PET-MAD-S 1.6 (machine-learned potential) run on RuNiSi₄ (P4/mmm), Au_Ru defect, 1 out of 4 finished: substitution energy = 1.63 eV
GGA-PBEsol run on GaAl3O6 (R3), Sn substituting for Al (site 1 of 3), 1 in 12 finished: substitution energy = 6.65 eV
GGA-PBEsol run on TiCuAl4 (I4/mmm), Ni substituting for Cu, 1 in 4 finished: substitution energy = -0.46 eV
PET-OMat-S (machine-learned potential) run on GaN (Cmc2₁), Zn_Ga defect, -1.2% biaxial strain in the (112̄0) plane, 1/16 doping finished: substitution energy = 1.72 eV
GGA-PBE run on Lu₂CoAl₈ (Cmmm), Ti_Lu defect, 1 out of 6 (remark: doubtful: it includes the strain energy of another functional's geometry) finished: substitution energy = 0.27 eV
GGA-PBEsol run on TaSi₂ (P3₁12), Hf_Ta defect, 1 out of 9 finished: substitution energy = -0.16 eV
LDA run on TiO₂ (P3₁21), F_O defect, 1 out of 18 (remark: doubtful: it includes the strain energy of another functional's geometry) finished: substitution energy = 0.91 eV
GGA-PBEsol run on ordered Mg₀.₅Cd₀.₅S₀.₅Se₀.₅ (R3m), P_S defect, 1 out of 7 finished: substitution energy = 2.66 eV